DFT results

crystal  space group  method  result
monoclinic AcCrAsO₆  C2  r²SCAN+U  mh* at 14° from [101̄] 3.9 m₀; hole effective mass along b 4.1 m₀; mh* at 17° from [101] 16 m₀
YbPdSb  F-43m  r2SCAN meta-GGA  C_abs/V of a small sphere in water (400–700 nm) 8.0 μm²/μm³; C_abs/V of a small sphere in water (700–1350 nm) 14 μm²/μm³